{"compound": "trigonal GeTi3O8", "space_group": "P312", "method": "rigid-ion Morse (force field)", "remark": "doubtful", "lowest optical phonon at the zone centre (negative if imaginary) [cm⁻¹]": 12.38}
{"compound": "tetragonal WMoO6 (tungsten molybdenum oxide)", "space_group": "P4cc", "method": "MACE-MPA-0 (machine-learned potential)", "lowest optical phonon at the zone centre (negative if imaginary) [cm⁻¹]": -89.33}
{"compound": "orthorhombic Co-Cu-Ni compound CoCu2Ni", "space_group": "Cmmm", "method": "PET-OMat-S (machine-learned potential)", "lowest optical phonon at the zone centre (negative if imaginary) [cm⁻¹]": 110.9}
{"compound": "TlInS2-III", "space_group": "P63/mmc", "system": "+2% biaxial strain in the (11-20) plane, other dimensions held", "method": "MACE-MPA-0 (machine-learned potential)", "lowest optical phonon at the zone centre (negative if imaginary) [cm⁻¹]": -27.53}
{"compound": "hexagonal HgZn2Te3 (mercury zinc telluride)", "space_group": "P63mc", "method": "MACE-MPA-0 (machine-learned potential)", "lowest optical phonon at the zone centre (negative if imaginary) [cm⁻¹]": 19.66}
{"compound": "orthorhombic Li2SbNbO6", "space_group": "Amm2", "method": "SevenNet-0 (machine-learned potential)", "lowest optical phonon at the zone centre (negative if imaginary) [cm⁻¹]": 51.14}
{"compound": "trigonal TiSnS3Se", "space_group": "P3m1", "method": "PET-OMat-S+D3(BJ) (machine-learned potential)", "lowest optical phonon at the zone centre (negative if imaginary) [cm⁻¹]": 26.21}
{"compound": "monoclinic In4Al2P3As3", "space_group": "Cm", "method": "PBEsol", "lowest optical phonon at the zone centre (negative if imaginary) [cm⁻¹]": 42.84}